Simulation summary

We ran r2SCAN+rVV10 shifted to the HSE06 gap on CsCuZn2Cl6 (C2/c, monoclinic) and found that its n (E ∥ b, λ = 589 nm) is 1.68, its index of refraction at 589 nm for light polarized 22° from the c-axis is 1.69 and its index of refraction at 589 nm along a principal axis tilted 28° from a is 1.71.